DFT results

compound, space group, case, lab value, theory, remark, surface energy [J/m²]
ordered NiGe0.5Si0.5(010) slab, Pmn2_1, 15.8 Å thick, -, DFT (PBEsol), -, 2.0
C54 TiSi2, Fddd, "(001) surface, 8.5 Å film", -, DFT (PBE), doubtful: it includes the strain energy of another functional's geometry, 1.9
Cr(001) slab, Im-3m, 7.0 Å thick, "Cr (bcc, Im-3m): mean surface energy = 2.2 J/m²", DFT (LDA), doubtful: it includes the strain energy of another functional's geometry, 4.4
Heusler Ni2MnSn(110) slab, -, 8.4 Å thick, -, MACE-MPA-0 (machine-learned potential), -, 1.3
InGa2AlP4(010) slab, Cm, 3.9 Å thick, -, PET-MAD-S 1.6 (machine-learned potential), -, 0.6
TiMoN2(10-10) slab, P-3m1, 9.8 Å thick, -, DFT (PBEsol), -, 2.2
TaNbO5(010) slab, P2_1/m, 9.6 Å thick, -, DFT (LDA), doubtful: it includes the strain energy of another functional's geometry, 1.1
ordered Hf0.5Ti0.5C(010) slab, Pmmn, 6.8 Å thick, -, DFT (PBEsol), doubtful: it includes the strain energy of another functional's geometry, 2.0
WC-type NbN, P-6m2, "(11-20) surface, 7.3 Å film", -, DFT (PBE), doubtful: it includes the strain energy of another functional's geometry, 2.9
MgScAlO4, R3m, "(11-20) surface, 8.2 Å film", -, rigid-ion Morse (force field), -, 1.6
TiNbCN(010) slab, C2/m, 7.7 Å thick, -, DFT (r2SCAN), -, 3.1
ordered CdS0.8Se0.2(11-20) slab, R3m, 8.5 Å thick, -, PET-OMat-S (machine-learned potential), -, 0.3